Simulation summary

Crystal  Symmetry  System  Functional  Remark  Result
marcasite-type RuTe₂  Pnnm  -  HSE06@PBE  -  calculated smallest direct gap 1.683 eV
orthorhombic MgZn₅Se₆  Pmm2  -  PET-OMAD-S (machine-learned potential)  -  shear modulus (Hill average) 24.95 GPa; Young's modulus (Hill average) 65.60 GPa; Poisson's ratio (Hill average) 0.315; longitudinal speed of sound in a polycrystal 4.308 km/s; transverse speed of sound in a polycrystal 2.241 km/s; elastic Debye temperature 262.6 K
rhombohedral Cr₂O₃  R3̄c  -2% biaxial strain in the (0001) plane  CHGNet 0.3.0 (machine-learned potential)  -  energy relative to the unstrained cell 6.678 meV/atom; mean in-plane stress, positive in tension -5.074 GPa
rhombohedral ordered AlP₀.₅As₀.₂₅Sb₀.₂₅  R3m  on the lattice of Ga4P2AsSb  DFT-PBE  without LO-TO splitting  highest zone-center phonon frequency 433 cm⁻¹
tetragonal Fe₆Co₆PtNi  P4mm  +1.5% uniaxial strain along [100]  DFT-PBE  -  lattice constant c 20.17 Å; density 9.449 g/cm³; mean distance to the nearest neighbour 2.457 Å; shortest distance from Fe to its first shell of neighbours 2.410 Å; longest distance from Fe to its first shell of neighbours 2.493 Å; mean transverse strain -0.596 %
monoclinic TaVS₅  Pm  at 2.5 GPa  DFT (LDA)  -  volume 19 Å³ per atom
rutile TiO₂  -  -  DFT-PBEsol  -  energy relative to the Pbca structure 12.91 meV/atom
rhombohedral ordered In₀.₄Al₀.₆P₀.₄As₀.₆  R3m  -  DFT-r2SCAN  -  volume 24 Å³ per atom
cubic Li₂AgSn  F4̄3m  at 5 GPa  DFT-PBEsol  -  density of states within about 0.2 eV of the Fermi level 0.241 states/eV per atom; mean Fermi velocity 10.71 10⁵ m/s; Drude plasma energy (mean over directions) 6.886 eV; resistivity times mean free path, ρλ (mean over directions) 11.39 10⁻¹⁶ Ω m²
21R-SiC  R3m  +4.5% uniaxial strain along [1-100]  SevenNet-l3i5 (machine-learned potential)  -  energy relative to the unstrained cell 21.41 meV/atom; uniaxial stress, positive in tension 14.80 GPa
trigonal Ag₅CuSn₆  P3̄m1  -1.5% biaxial strain in the (0001) plane  vdW-DF-cx  doubtful  energy relative to the unstrained cell 3.936 meV/atom
trigonal ordered In₀.₇₅Ga₀.₂₅Se₀.₇₅S₀.₂₅  P3m1  +3% biaxial strain in the (0001) plane  GW (G0W0 from PBE)  doubtful: the gap is so narrow that the bands may be crossed or inverted  calculated smallest direct gap 0.079 eV
PtRh2Ni3Al6  Pmm2  +4.5% biaxial strain in the (100) plane, other dimensions held  DFT-PBE  -  density of states within about 0.4 eV of the Fermi level 0.454 states/eV per atom
monoclinic ordered Cd₀.₇₅Zn₀.₂₅S₀.₂₅Se₀.₇₅  Pm  +0.8% biaxial strain in the (001) plane  DFT-PBE  -  lattice constant a 7.025 Å; lattice constant b 4.284 Å; lattice constant c 7.299 Å; density 5.077 g/cm³; mean distance to the nearest neighbour 2.540 Å; shortest distance from Zn to its first shell of neighbours 2.377 Å
tetragonal Pt₂LaZn  P4/mmm  -  PW91  -  formation energy -0.7 eV per atom
monoclinic WCr₂B₃  C2/m  -  SevenNet-0 (machine-learned potential)  -  formation energy -0.6 eV per atom